According to r2SCAN with HSE06 band edges, Al replacing C (AlC) in wurtzite SiC has a unpaired electrons (charge +3) of 0.00, a unpaired electrons (charge +2) of 1 and a unpaired electrons (charge +1) of 2.

According to r2SCAN+rVV10 with HSE06 band edges, Nb on Th's site in ThNBr [P4/nmm] has a unpaired electrons (charge +1) of 0.00 and a unpaired electrons (charge 0) of 1.

At the r2SCAN+rVV10 with HSE06 band edges level, Sn replacing Sb (SnSb) in RbSb₂ [C2/m, no. 12] (lattice site 4i, frac. coords [0.1, 0, 0.61]) shows a unpaired electrons (charge 0) of 1 and a unpaired electrons (charge -1) of 0.00.

According to r2SCAN with HSE06 band edges, Si on Sb's site in Mg4Sb2O9 [P-3c1] (remark: further charges may be stable) has a unpaired electrons (charge +1) of 2, a unpaired electrons (charge 0) of 1 and a unpaired electrons (charge -1) of 0.00.